{"formula": "LiBe2AlS4", "sg": "Pmn21", "xc": "r2SCAN", "theoretical band gap [eV]": 4.4}